First-principles data

We ran r2SCAN+rVV10 on the reaction OH* + MeSO3H → O3SMe* + H2O (surface group's replacement) on hydroxylated rutile SnO₂(110) with terminal OH at 4.7 nm⁻² and bridging OH at 4.7 nm⁻² (lateral cell area of 1.29 nm²) (remark: not checked against measurements; sensitive to the slab's thickness) and found that its reactant adsorption energy (negative if bound) is -0.90 eV, its reaction energy from separated reactants to separated products is -0.60 eV, its overall reaction energy at the best site found, separated reactants to separated products is -0.71 eV, its energy of reaction from isolated reactants to adsorbed products, before any product desorbs is -1.26 eV and its desorption energy E_des (gaseous product) is 0.66 eV. We ran PBEsol ΔSCF on HSE06 geometries on an O atom (bonded to 2 Al at 1.82 to 1.83 Å and 1 Ga at 1.90 Å; 0.9 Å into the amorphous Al2SiO5 from the interface at the Ga face (0001) of GaN) in a stack of Al₂SiO₅/GaN(0001) interface (remark: atoms' shifts narrowly missed their lab check; one small model of the interface) and found that its O 1s XPS peak shift towards higher binding energy from the average position inside the amorphous Al₂SiO₅ is -0.45 eV, its initial-state (IS) term of the O 1s core-level shift (CLS) with the mean line inside the amorphous Al₂SiO₅ taken as zero is 0.19 eV and its screening contribution to the O 1s binding energy shift relative to the average in the amorphous Al₂SiO₅ interior is -0.64 eV. When the gas-phase oxidative addition of HI to Ru(CH₂CHCHCH₂)(CO)₂ to form RuH(CH₂CHCHCH₂)I(CO)₂ is calculated with collision theory for hard spheres 5 Å across (remark: not checked against measurements; no saddle was found, and the real rate may be far lower; may be far slower at low pressure), the upper limit to log₁₀ k at 100 °C (high-pressure limit, k in cm³ molecule⁻¹ s⁻¹) is -9.6, the upper limit to log₁₀ k at 200 °C (high-pressure limit, k in cm³ molecule⁻¹ s⁻¹) is -9.6, the upper limit to log₁₀ k at 300 °C (high-pressure limit, k in cm³ molecule⁻¹ s⁻¹) is -9.5 and the upper limit to log₁₀ k at 400 °C (high-pressure limit, k in cm³ molecule⁻¹ s⁻¹) is -9.5. When H_i in a-Ga-Zn-O (Ga:Zn = 1:2) (site average) is calculated with HSE06 (remark: a learned potential made the glass; not checked against measurements; in r2SCAN it would probably ionise first at some sites; a larger cell would probably lower r2SCAN's barrier at some sites), the lowest elementary-step barrier for H leaving a metal to become a hydroxyl, charge -1 is 1.33 eV. We ran PBEsol on HSE06 geometries on the V_Ga defect in beta-gallia (charge +1, spin 1, on the Ga site with 4 O at a mean 1.84 Å, about C1 symmetry, nucleus: O with 1 O at 1.31 Å and 1 Ga at 2.17 Å, 6.56 Å from the atom with the most spin) (remark: a lower, rearranged state exists; the state is in doubt) and found that its ¹⁷O isotropic hyperfine coupling constant is -11.8 MHz, its ¹⁷O axial hyperfine parameter b with A∥ = a + 2b is -44.0 MHz, its ¹⁷O quadrupolar coupling constant C_Q is 14.3 MHz and its N↑ − N↓ in the atom's Voronoi cell is 0.528 electrons. We ran r2SCAN+rVV10 on an unsupported 5-cation-layer Hf₀.₅Zr₀.₅O₂ (1̄11) slab cleaved from the monoclinic P21/c phase (layered Hf/Zr ordering, 5 adsorbed H₂O per face, 44 Å² surface cell) (remark: not checked against measurements; some molecules are loosely bound and turn easily; sensitive to the arrangement of H) and found that its mean QTAIM charge of the cations in cation plane 1 from the surface with the higher vacuum level is 2.67 e, its mean QTAIM charge of the cations in cation plane 2 from the surface with the higher vacuum level is 2.67 e, its mean QTAIM charge of the cations in cation plane 3 from the surface with the higher vacuum level is 2.67 e, its mean QTAIM charge of the cations in cation plane 4 from the surface with the higher vacuum level is 2.66 e and its mean QTAIM charge of the cations in cation plane 5 from the surface with the higher vacuum level is 2.67 e. We ran rev-vdW-DF2//r2SCAN+rVV10 on HCHO adsorbed on hydroxylated anatase TiO2(001), with 4.7 terminal OH per nm² (coverage 0.78 per nm², intact) (remark: not checked against measurements; the real surface's reconstruction is left out; at best metastable, as a reacted form is lower in r2SCAN+rVV10) and found that its adsorbate binding energy E_b (more negative = stronger binding) is -0.53 eV. We ran CCSD(T)//ωB97X-D3(BJ) on dissociative electron ionisation of an isolated C₃H₆ molecule giving neutral CH₃CHCH, H⁺ and 2 outgoing electrons (parent molecule: propene) and found that its 0 K thermochemical limit for the reaction is 18.33 eV. We ran rev-vdW-DF2 on AlH2(dmap) adsorbed on Al-terminated θ-CuAl2(001) (dmap: 1-dimethylamino-2-propoxide) and found that its C–O bond length in the adsorbate is 1.44 angstrom, its Al–N bond length in the adsorbate is 2.11 angstrom, its maximum C–N bond distance in the adsorbate is 1.49 angstrom and its maximum Al–H bond distance in the adsorbate is 1.84 angstrom. We ran r2SCAN with semicore states on an O atom (bonded to 1 In and 2 Ga at 1.84 to 2.23 Å) in amorphous oxide of In and Ga in the atomic ratio 1:1 (quenched sample no. 3, free of defects) (remark: such values missed their lab check; a learned potential made the glass) and found that its nuclear quadrupole coupling constant C_Q of ¹⁷O is 5.36 MHz. When the reaction Ru(acac)3* + O* → Ru(acac)2* + CH3C(O)2CHC(CH3)O* on Ru(0001) precovered with 5.0 O per nm² (1.59 nm² cell, acac: acetylacetonate) is calculated with rev-vdW-DF2 (remark: the barrier may be far too high, as the path may not begin at the reactant's lowest pose; the barrier may be too low, as DFT didn't follow the whole path; DFT didn't follow the whole path), the length of the breaking Ru-O bond in the transition state is 2.06 angstrom, the r(C···O) of the newly forming bond in the transition structure is 1.76 angstrom, the rigid-slab imaginary frequency at the first-order saddle point, given as a positive number is 321 1/cm, the net atomic Bader charges summed over the adsorbate in the transition state is -1.69 e and the ZPVE correction to the forward barrier height is 0.02 eV. When an O atom (neighbours Ga at 1.80 Å (which has 4 O), Ga at 1.97 Å (5 O), In at 2.16 Å (6 O), In at 2.30 Å (5 O); 2.64 Å from the defect) at interstitial H (charge -1; as H on metal; nearest metals In at 1.9 Å, In at 1.9 Å, Ga at 2.7 Å, Ga at 2.8 Å and Ga at 3.3 Å) in amorphous oxide of In and Ga in the atomic ratio 1:2 is calculated with HSE06 ΔSCF on r2SCAN geometries (remark: not checked against measurements; a learned potential made the glass; usually not the lowest form at this charge; without the cell's charged background, about 0.2 eV higher per unit of positive charge), the O 1s core-level shift (CLS) from the mean O binding energy in the pristine film is 0.50 eV. We ran r2SCAN-D4//ωB97X-D3(BJ) on the gas-phase dissociation CF3CH=CHF → CF3CHCF + H (parent molecule: (E)-1,3,3,3-tetrafluoropropene) (remark: not checked against measurements) and found that its bond dissociation energy D_0 is 4.61 eV. We ran LAK on r2SCAN geometries on an O atom (bonded to 3 In and 1 Zn; 3.27 Å from the defect) at interstitial H (charge -1; as a hydroxyl; nearest metals In at 2.6 Å, Zn at 2.6 Å, In at 2.6 Å, Zn at 2.7 Å and In at 2.9 Å) in amorphous In-Zn oxide (In:Zn = 1:1) (remark: such values missed their lab check; a learned potential made the glass; it may ionize in a larger cell; metals trap two of the electrons, and in HSE06 such forms are almost never as stable as charge +1) and found that its nuclear quadrupole coupling constant C_Q of ¹⁷O is -1.51 MHz. We ran r2SCAN with spin–orbit coupling + Boltzmann transport with a constant mean free path on Pu2C3-type diyttrium tricarbide (DFT-r2SCAN optimised crystal structure) (remark: the same calculation in r2SCAN missed its lab check) and found that its single-band carrier concentration at 295 K from the absolute value of the mean R_H is 0.499 ×10²² cm⁻³ and its Hall mobility μ_H at 295 K per nanometer of mean free path is 2.25 cm² V⁻¹ s⁻¹. When the (4,2) single Shockley-type stacking fault on (0001) in carborundum (SiC) (P6₃mc) (6H polytype, Zhdanov notation read towards the Si face, free-electron concentration n = 2×10²⁰ cm⁻³) is calculated with r2SCAN (remark: not checked against measurements), the planar fault energy is -9.5 mJ/m².